Calculated properties

Crystal; Symmetry; System; Method; Remark; Result
thermal ALD of Ru on Ru(0001) using RuH2(PF3)4 and CH3OH; -; doses: 10 Pa for 2 s then 100 Pa for 10 s, with 5 s purges; a mean-field microkinetic model on r2SCAN+rVV10//rev-vdW-DF2 (worse than guessing on published processes); "this model missed its lab check; unlimited, CVD-like growth from an endless supply of gas; not yet steady"; net per-cycle Ru growth at 200 °C 0.36 atoms/nm²
monoclinic HfO2; P21/c; Ba on Hf's site next to a vacancy of O, charge +1, spin 1/2, on the O site with 3 Hf at a mean 2.08 Å, about C1 symmetry, nucleus: Hf with 7 O at 2.05 to 2.19 Å, 2.07 Å from the atom with the most spin; PBEsol on HSE06 geometries; this charge is never the stable one; integrated spin magnetization in the atom's Voronoi volume -0.014 electrons
ferroelectric SBT; -; Gd substitutional on Sr; r2SCAN with HSE06 band edges; "a further charge may be stable; this method missed its lab check"; "maximum stable charge state, q_max 1 e; minimum stable charge q_min 0.00 e"
hydroxylated hexagonal La2O3(0001) (10.0 OH/nm²); -; "N atom (in C7H11HfN; bonded to 2 C and Hf; accepting 2 H bonds from O) of the adsorbed product of the step O-H* + O-Hf(C5H5)(NMe2)2* → (O)2Hf(C5H5)(NMe2)* + HNMe2 (earlier: HfCp(NMe2)3 binds at O-H and loses NMe2 as HNMe2), at a coverage of 0.83/nm²"; r2SCAN+rVV10; "one of several forms of this termination; the surface is metastable, as it has a lower form; the product may have lower forms"; "minimum N–C bond length 1.45 Å; max. N-C bond distance 1.46 Å; N–Hf bond length 2.12 Å; shortest d(H···A) of the accepted O–H···A hydrogen bonds 2.05 Å; vertical offset Δz from the highest non-H atom of the pre-adsorption surface 1.8 Å"
Ge diffusion in bulk fcc Ir; -; -; r²SCAN; this method missed its lab check; overall diffusion activation energy (migration plus any defect formation) 3.50 eV
amorphous InGaO_x (In/Ga = 2/1); -; O atom (neighbours Ga at 1.93 Å (which has 4 O), In at 2.11 Å (5 O), In at 2.28 Å (6 O), In at 2.44 Å (6 O)), defect-free, melt-quenched sample 6, broadened by 1 eV, energy scale aligned to the experimental peak of ZnO; r2SCAN with a full core hole; "not checked against measurements; a learned potential made the glass"; "oxygen K-edge photoabsorption cross section at peak 1 of 2 1.48 Mb; O K-edge XAS peak cross-section (peak 2 of 2) 0.63 Mb"
amorphous InZnO_x (In/Zn = 1/2); -; "Zn atom (neighbours O at 1.94, 1.98, 2.03 and 2.05 Å; nearest metal Zn at 2.97 Å), pristine structure from quench run 5"; HSE06 ΔSCF on r2SCAN geometries; "not checked against measurements; a learned potential made the glass"; core-electron binding energy shift ΔCEBE of Zn 2p from the Zn mean in the defect-free film 0.19 eV
InAlP2; P-4m2; W on In's site; DD-RSH-CAM; -; minimum stable charge q_min -1 e
hydroxylated α-cristobalite SiO2(101) with 4.9 single silanols per nm²; -; reaction O-H* + Sb(NMe2)3 → O-Sb(NMe2)2* + HNMe2 (first ligand exchange), surface supercell of 1.63 nm²; ωB97M-V//r2SCAN+rVV10 with a CCSD(T) cluster correction; not checked against measurements; "energy of adsorption before reaction, with negative values for bound states -1.05 eV; ΔE_rxn from the separated reactants to the separated products -1.14 eV; pre-desorption reaction energy, from separated reactants to adsorbed products -1.12 eV; E_des (product) -0.02 eV"
gas-phase exchange SiH(N(CH3)2)3 + AlCl3 = SiCl(N(CH3)2)3 + AlHCl2; -; -; transition-state theory with Eckart tunneling on ωB97M-V//ωB97X-D3(BJ); "not checked against measurements; the pair may be trapped as a complex"; "base-10 logarithm of the high-pressure-limit probability of reaction per collision at 100 °C -9.3; base-10 logarithm of the high-pressure-limit probability of reaction per collision at 200 °C -8.7; base-10 logarithm of the high-pressure-limit probability of reaction per collision at 300 °C -8.3; base-10 logarithm of the high-pressure-limit probability of reaction per collision at 400 °C -8.0"
bare (-111) surface of monoclinic ZrO2; -; ligand transfer O* + SiF4 → O-SiF3* + F*, which hands F to a top Zr atom (originally bonded to 6 O), cell area 1.33 nm²; r2SCAN+rVV10; -; "new F–Zr bond length in the product 1.95 Å; new Si–O bond length in the product 1.59 Å"
gaseous Co(CF3)(CO)4; -; name: tetracarbonyl(trifluoromethyl)cobalt; binary-encounter-Bethe (BEB) theory on G0W0 levels//ωB97X-D3(BJ); not checked against measurements; "maximum total EI cross section 20.2 Å²; peak position of the electron-impact ionization cross section 107 eV"